Ba₂Cd(BO₃)₂ (space group No. 12) was studied in the Bethe-Salpeter equation for an X-ray absorption spectrum (on r²SCAN's bands), where its cross-section at the first peak of the B K edge by the Bethe-Salpeter equation equals 7.40 Mb.

Within the Bethe-Salpeter equation for an X-ray absorption spectrum (on r²SCAN's bands), LiCdBO3 (space group P-1) is found to have a cross-section at the first peak of the B K edge by the Bethe-Salpeter equation of 8.80 Mb.